DFT results

1. tetragonal MnMo7 (P4/mmm, No. 123), under biaxial strain of +1.6% in the (100) plane, other dimensions fixed: SevenNet-l3i5 (machine-learned potential) energy relative to the unstrained cell 11.49 meV/atom, mean in-plane stress, positive in tension 7.125 GPa
2. trigonal LaLiCdAs2 (P3m1, No. 156), -0.75% (0001) biaxial strain: PET-OMAD-S (machine-learned potential) energy relative to the unstrained cell 0.957 meV/atom, mean in-plane stress, positive in tension -0.883 GPa
3. rhombohedral Sr3Sb2O8 (R-3m, No. 166), +2% (0001) biaxial strain: PET-OMAD-S (machine-learned potential) energy relative to the unstrained cell 4.089 meV/atom, mean in-plane stress, positive in tension 2.059 GPa
4. tetragonal Fe2CoNi (P4/mmm, No. 123), -4.5% (110) biaxial strain: MACE-MPA-0 (machine-learned potential) energy relative to the unstrained cell 61.42 meV/atom, mean in-plane stress, positive in tension -20.62 GPa
5. orthorhombic NiCuAl2 (Imm2, No. 44), +2% (001) biaxial strain: EAM (force field) (remark: doubtful: it relaxed to a cell whose proportions differ from the given one's by over 8%) energy relative to the unstrained cell 3.394 meV/atom, mean in-plane stress, positive in tension 1.883 GPa
6. La4Pt2Pd2As3P (C2), +2% biaxial strain in the (001) plane: DFT-PBEsol (remark: doubtful) energy relative to the unstrained cell 12.96 meV/atom
7. rhombohedral SnGeSeTe (R3m, No. 160), -1% (10-10) biaxial strain: DFT-r2SCAN energy relative to the unstrained cell 1.116 meV/atom, mean in-plane stress, positive in tension -0.573 GPa
8. monoclinic PNO2F6 (C2/m, No. 12), +2% (001) biaxial strain: MACE-MPA-0+D3(BJ) (machine-learned potential) energy relative to the unstrained cell 0.495 meV/atom, mean in-plane stress, positive in tension 0.283 GPa
9. PdNiPtSi2 (Pmc21), +2.4% biaxial strain in the (100) plane, other dimensions held: SevenNet-0 (machine-learned potential) (remark: doubtful: it relaxed to a cell whose proportions differ from the given one's by over 8%) energy relative to the unstrained cell 19.09 meV/atom, mean in-plane stress, positive in tension 9.002 GPa
10. tetragonal PtF4 (I4_1md, No. 109), uniaxial strain ε = -0.75% along [110]: BLYP energy relative to the unstrained cell -0.257 meV/atom, uniaxial stress, positive in tension 0.112 GPa
11. orthorhombic MnB (Cmcm, No. 63), +2% (001) biaxial strain: DFT-r2SCAN (remark: doubtful) energy relative to the unstrained cell 9.438 meV/atom, mean in-plane stress, positive in tension 8.604 GPa
12. trigonal CoPt (P-3m1, No. 164), under biaxial strain of +1% in the (0001) plane, other dimensions fixed: EAM (force field) energy relative to the unstrained cell 4.328 meV/atom, mean in-plane stress, positive in tension 5.246 GPa
13. tetragonal CaPdBN (P4/nmm, No. 129), under biaxial strain of +3% in the (110) plane, other dimensions fixed: DFT-r2SCAN (remark: doubtful) energy relative to the unstrained cell 22.36 meV/atom
14. rhombohedral MgCd5ZnTe7 (R3m, No. 160), uniaxial strain ε = +2% along [11-20]: PET-OMAD-S (machine-learned potential) energy relative to the unstrained cell 1.497 meV/atom, uniaxial stress, positive in tension 0.738 GPa
15. tetragonal Zr5Cu3 (P4/mmm, No. 123), +1% (001) biaxial strain: MACE-MPA-0 (machine-learned potential) energy relative to the unstrained cell 1.128 meV/atom, mean in-plane stress, positive in tension 0.980 GPa
16. HfTiSiGe (P21/m), +2.4% biaxial strain in the (001) plane, other dimensions held: DFT-r2SCAN (remark: doubtful) energy relative to the unstrained cell 19.24 meV/atom
17. orthorhombic SrRuO3 (Imma, No. 74), under biaxial strain of +2% in the (010) plane, other dimensions fixed: PET-OMat-S (machine-learned potential) energy relative to the unstrained cell 11.29 meV/atom, mean in-plane stress, positive in tension 6.989 GPa
18. trigonal TiNb3CN3 (P3m1, No. 156), -3.6% [11-20] uniaxial strain, lateral dimensions fixed: PET-MAD-S 1.6 (machine-learned potential) energy relative to the unstrained cell 17.59 meV/atom, uniaxial stress, positive in tension -14.85 GPa
19. hcp Cu, under biaxial strain of +4.5% in the (0001) plane, other dimensions fixed: ADP (force field) energy relative to the unstrained cell 44.66 meV/atom, mean in-plane stress, positive in tension 12.19 GPa
20. alpha-quartz SiO2 (P3_221, No. 154), under +3% shear between [0001] and [11-20]: DFT-PBEsol energy relative to the unstrained cell 1.909 meV/atom, shear stress 1.573 GPa
21. Sr2RuFeO6 (C2/m), +0.5% uniaxial strain along [100]: DFT-PBEsol (remark: doubtful) energy relative to the unstrained cell 0.235 meV/atom, uniaxial stress, positive in tension 0.964 GPa
22. Mn3Pt5 (P2/m), +0.5% biaxial strain in the (001) plane: PET-OMat-S (machine-learned potential) energy relative to the unstrained cell 0.621 meV/atom, mean in-plane stress, positive in tension 1.393 GPa
23. tetragonal MoWO6 (P4mm, No. 99), -3% (001) biaxial strain: PET-MAD-S 1.6 (machine-learned potential) energy relative to the unstrained cell 27.78 meV/atom, mean in-plane stress, positive in tension -10.14 GPa
24. tetragonal V4CrMn (P4/mmm, No. 123), +2.4% (100) biaxial strain: DFT-r2SCAN (remark: doubtful) energy relative to the unstrained cell 18.42 meV/atom
25. tetragonal HfZr4Zn (P4/mmm, No. 123), under biaxial strain of +1.5% in the (100) plane, other dimensions fixed: PET-OMat-S (machine-learned potential) energy relative to the unstrained cell 6.154 meV/atom, mean in-plane stress, positive in tension 2.921 GPa
26. rhombohedral NaAg2AlCl6 (R3, No. 146), +0.8% (10-10) biaxial strain: DFT-PBEsol energy relative to the unstrained cell 0.076 meV/atom, mean in-plane stress, positive in tension 0.314 GPa
27. trigonal Ti5Mo4 (P-3m1, No. 164), under biaxial strain of +2.4% in the (10-10) plane, other dimensions fixed: DFT-r2SCAN (remark: doubtful) energy relative to the unstrained cell 20.15 meV/atom
28. tetragonal Nb5Te4 (I4/m, No. 87), uniaxial strain ε = +1% along [001]: DFT-PBEsol (remark: doubtful) energy relative to the unstrained cell 0.636 meV/atom
29. trigonal AlSiO3 (P-31m, No. 162), under biaxial strain of +1.5% in the (0001) plane, other dimensions fixed: PET-MAD-S 1.6 (machine-learned potential) energy relative to the unstrained cell 6.863 meV/atom, mean in-plane stress, positive in tension 6.631 GPa
30. rhombohedral Y2ScAlO6 (R-3, No. 148), uniaxial strain ε = +1.6% along [0001]: DFT-PBEsol energy relative to the unstrained cell 1.793 meV/atom, uniaxial stress, positive in tension 3.483 GPa
31. monoclinic HfWO5 (C2/m, No. 12), uniaxial strain ε = -0.5% along [001]: PET-OMAD-S (machine-learned potential) energy relative to the unstrained cell 0.131 meV/atom, uniaxial stress, positive in tension -0.554 GPa
32. cubic TaMnCoAl (F-43m, No. 216), under biaxial strain of +2.4% in the (110) plane, other dimensions fixed: GAM energy relative to the unstrained cell 20.80 meV/atom, mean in-plane stress, positive in tension 10.73 GPa